Simulation summary

| Formula | Symmetry | Case | Functional | Result |
|---|---|---|---|---|
| Ga3AlPSb3 | - | (11-20)-cut slab, approximately 8 Å thick, indexed in the ordered unit cell, with Bi on the outermost Sb sites | PBEsol | calculated lowest direct bandgap 1.097 eV |
| orthorhombic Y2NiPdAs2 | No. 26 | - | PBEsol | heat of formation -1.15 eV/atom |